Task: estimate the r2SCAN+rVV10 on r2SCAN geometries result for the recoil ejection of CuCl from the surface of Cl-modified Cu(100) (1.0 Cl nm⁻² added to the bare surface) (kick along the outward normal to the group CuCl as a whole with ligands that it shared with its neighbours, which has 8 Cu-Cu and 3 Cl-Cu bonds to the surface and whose Cu lies 1.67 Å below the highest atom, 1.01 nm² cell at 0 K) (remark: the same calculation in r2SCAN missed its lab check on differences between elements' cohesive energies).
Answer: frozen-atom removal energy (to take neutral CuCl far away with every atom frozen) 5.52 eV

Task: estimate the r2SCAN+rVV10 on r2SCAN geometries result for the recoil ejection of F from the surface of MgO(100), initially bare, with O swapped for 2 F at 5.7 nm⁻² (1.41 nm² slab at 0 K, outermost F launched along the outward normal, 3 bonds to substrate Mg) (remark: not checked against measurements).
Answer: frozen-atom removal energy (to take neutral F far away with every atom frozen) 7.71 eV